First-principles data

Q: What does r2SCAN+rVV10 give for the Ga₃Sc₅ (001) surface (I4/mcm, tetragonal)?
A: The electron work function is 4.18 eV.

Task: estimate the hybrid DFT (HSE06) result for ordered In₀.₂₅Al₀.₇₅As (P4̄3m, cubic).
Answer: calculated bandgap 2.19 eV

Task: estimate the r2SCAN+rVV10 result for the (10-10) surface of BaMo3Te3 (P63/m).
Answer: electron work function 2.80 eV

Q: What does DFT (r2SCAN) give for the AgCaGe (303̄1) surface (P6̄2m, hexagonal)?
A: The electron work function is 3.40 eV.